Calculated properties

r²SCAN molecular dynamics gives the recoil ejection of H2O from the surface of SiO2(101) (α-cristobalite) with 4.9 single silanols/nm², post-modified with 1.2 HCl/nm² (7.274 eV center-of-mass recoil of H2O along the outward normal, with its O atom 1.40 Å below the highest atom and 1 O-Si bond to the substrate, cell area 1.63 nm², T = 0 K, one trajectory) (remark: may be off, as the trajectory didn't conserve energy well) a maximum substrate atom displacement at the moment of H2O escape of 1.02 Å.
r²SCAN molecular dynamics gives the recoil ejection of TiO from the surface of (100) surface of TiN, initially bare, with 8.4 oxygen atoms added per square nanometer (Ti at z_top − 1.80 Å (z_top = highest atom), TiO kicked as one unit along the outward normal with its shared ligands, bonded to the surface via 5 Ti-N and 1 O-Ti, A = 0.71 nm², T = 0 K, 13.85 eV recoil, single trajectory) a maximum substrate atom displacement at the moment of TiO escape of 0.40 Å.
r²SCAN molecular dynamics predicts that the recoil ejection of AlCl2 from the surface of Cl-for-OH exchanged (5.4 nm⁻²) reconstructed amorphous Al2O3 with OH (one run with AlCl2 recoiling as a unit at an initial 23.68 eV along the outward normal, bound to the surface by 2 Al–O bonds, its Al starting 1.77 Å below the uppermost atom, 1.11 nm² supercell at 0 K) (remark: a learned potential made the glass) has a maximum substrate atom displacement at the moment of AlCl2 escape of 2.03 Å.
r²SCAN molecular dynamics gives the recoil ejection of GaF2 from the surface of rearranged form of amorphous InGaZnO4 with OH, then modified (added HF: 6.9 per nm²) (kick along the outward normal to the group GaF2 as a whole, which has 2 Ga-O bonds to the surface and whose Ga lies 1.08 Å below the highest atom, 1.16 nm² cell at 0 K, one trajectory after a recoil of 11.92 eV) (remark: a learned potential made the glass) a maximum substrate atom displacement at the moment of GaF2 escape of 1.05 Å.